| formula | space group | theory | remark | mixing energy relative to AlPGeS and GaPGeS in the P3m1 structure [meV/atom] |
|---|---|---|---|---|
| Al₂GaP₃Ge₃S₃ | P31m, trigonal | HISS | doubtful: it includes the strain energy of another functional's geometry | -2.579 |